DFT results

Within PET-OMat-S (machine-learned potential), 8H-SiC (+0.5% equibiaxial strain in (0001)) is found to have an E_strained − E_unstrained of 0.920 meV atom⁻¹ and a mean in-plane stress (negative in compression) of 2.783 GPa. ZnMg4S2SeTe2 (space group Cm, monoclinic) was studied in GGA-PBEsol, where its mean atomic volume equals 26.2 A^3/atom. Within r2SCAN+SOC, Ag2LaSrSb2 (space group P-3m1, trigonal) is found to have a heat of formation of -0.87 eV per atom. Ni2NbTa (space group P4/mmm, tetragonal) was studied in GGA-PBEsol, where its DOS within ~0.2 eV of EF equals 0.972 states/eV per atom, its Fermi-surface average of vF equals 3.909 10⁵ m/s, its GH equals 53.66 GPa, its Young's modulus E in the Hill approximation equals 148.8 GPa, its elastic constant C11 equals 315.1 GPa and its elastic constant C12 equals 154.7 GPa. Mg5CaAs4 (space group P-3m1, trigonal) (-1.5% equibiaxial strain in (10-10)) was studied in GGA-PBEsol, where its E_strained − E_unstrained equals 3.082 meV atom⁻¹ and its mean in-plane stress (negative in compression) equals -1.533 GPa. Within r²SCAN, Ge5S3Se2 (space group C2/m, monoclinic) is found to have a crystal density of 4.952 g/cm3, a mean distance to the closest neighbouring atom of 2.664 Å, a lattice parameter along the a axis of 12.84 Å, a unit-cell parameter b of 3.879 Å, a c-axis length of 9.540 Å and an angle between the a and c axes of the conventional cell of 119.4 deg. Zn2GeSiN4 (space group I-42m) was studied in optB88-vdW (remark: doubtful: it includes the strain energy of another functional's geometry), where its heat of formation equals -0.56 eV per atom. Within r²SCAN, Mg8SeTe7 (space group P3m1) is found to have a crystal density of 3.690 g/cm3, a mean distance to the closest neighbouring atom of 2.752 Å, a lattice parameter along the a axis of 4.533 Å, a c-axis length of 29.51 Å and an average of the 4 shortest interatomic distances from the Mg site of 2.774 Å. Within r²SCAN, GaIn2Ni3Fe3Nb3 (space group Imm2, orthorhombic) is found to have a crystal density of 8.956 g/cm3, a mean distance to the closest neighbouring atom of 2.587 Å, a lattice parameter along the a axis of 4.314 Å, a unit-cell parameter b of 12.95 Å, a c-axis length of 6.120 Å and a mean Ga–neighbor distance (8 nearest neighbors) of 2.571 Å. Hg2AgAlTe4 (space group I-42m) was studied in GGA-PBEsol, where its mean atomic volume equals 32.2 A^3/atom. AgCuF6 (space group P312) was studied in r²SCAN, where its magnetic moment per atom equals 0.00 μ_B/atom. SnPb5Se6 (space group P-31m) was studied in PET-OMat-S (machine-learned potential) (remark: without LO-TO splitting), where its top zone-centre optical mode equals 144 1/cm. RhIrLa (space group Imma, orthorhombic) was studied in HSE06, where its DOS within ~0.2 eV of EF equals 0.316 states/eV per atom. Al2Ga2P3Sb (space group Amm2, orthorhombic) (lattice parameters set to Ga2Al2As3Sb values) was studied in r²SCAN, where its mean distance to the closest neighbouring atom equals 2.466 Å and its average of the 4 shortest interatomic distances from the P site equals 2.474 Å. TaTi2GeSi5 (space group C2, monoclinic) was studied in optB88-vdW, where its DOS within ~0.2 eV of EF equals 0.317 states/eV per atom. Within r²SCAN, RuAgLiH6 (space group P-6m2, hexagonal) is found to have a crystal density of 3.983 g/cm3, a mean distance to the closest neighbouring atom of 1.776 Å, a lattice parameter along the a axis of 4.696 Å and an average of the 6 shortest interatomic distances from the Ag site of 2.587 Å. Zn3MgNi6W2 (space group I4mm, tetragonal) was studied in GGA-PBEsol, where its bulk modulus B equals 180 GPa. Within GW (G₀W₀@HSE06), Zn4SSe3 (space group P3m1, trigonal) (under biaxial strain of -1.5% in the (0001) plane, other dimensions fixed) is found to have a theoretical minimum direct band gap of 3.118 eV. Within r²SCAN, GaPd2Mg (space group P4/mmm, tetragonal) is found to have a wavenumber of the lowest-lying optical phonon at the Brillouin zone centre (negative if imaginary) of 112.4 1/cm. HgAs2 (space group Fmmm, orthorhombic) was studied in HSE06 (remark: doubtful: it includes the strain energy of another functional's geometry), where its heat of formation equals 0.34 eV per atom. TiWAl (space group I4mm) was studied in PBEsol+DMFT, where its highest long-lived on-site d-electron moment in the paramagnetic (PM) phase equals 0.158 Bohr magnetons, its highest instantaneous on-site magnetic moment of the d electrons equals 1.595 Bohr magnetons and its mass enhancement m*/m equals 1.076. Zn2K3RbSe4 (space group Cm, monoclinic) was studied in GGA-PBEsol, where its longitudinal wave velocity of the polycrystalline aggregate equals 3.173 km/s, its transverse acoustic velocity vT in polycrystalline form equals 1.682 km/s and its Debye temperature from elastic wave velocities equals 181.3 K. Ag3LiCs2F6 (space group C2, monoclinic) was studied in HSE06+BSE, where its lowest direct exciton binding energy equals 1.184 eV. WVNbZr (space group F-43m, cubic) was studied in r²SCAN, where its electron-phonon resistivity at 300 K equals 35.8 micro-ohm cm.